Calculated properties

Formula, Symmetry, System, Theory, DOS near EF (about ±0.2 eV) [states/eV per atom], Direction-averaged Drude plasma frequency [eV], Drude plasma frequency for light polarized in the basal plane [eV], Free-carrier plasma energy in the c direction [eV], "Bulk resistivity × MFP, directional mean [10⁻¹⁶ Ω m²]", (ρλ)_ab [10⁻¹⁶ Ω m²]
intermetallic TiCd₂, P4/nmm, on the lattice of TiAg2, DFT-PBEsol, 0.623, 4.817, 4.990, 4.450, 12.08, 11.59